| Crystal | Symmetry | Theory | Remark | Energy of mixing from IrCo4Ni and IrCo4Pt in the C2 structure [meV/atom] |
|---|---|---|---|---|
| PtNiCo$_8$Ir$_2$ | C2, no. 5 | BEEF-vdW | doubtful: it includes the strain energy of another functional's geometry | 1.782 |